Crystal; Symmetry; Method; Remark; Formation energy [eV per atom]
N3Ta2Zr; P-62m, hexagonal; PBE+rVV10L; doubtful: it includes the strain energy of another functional's geometry; -1.4
AgAuPdSn; R-3m, rhombohedral; r2SCAN; doubtful: it includes the strain energy of another functional's geometry; -0.1
Nb3W2; Fmmm, orthorhombic; PBEsol; -; 0.0
ordered In0.8Al0.2P0.8As0.2; Imm2, orthorhombic; PBEsol; -; -0.3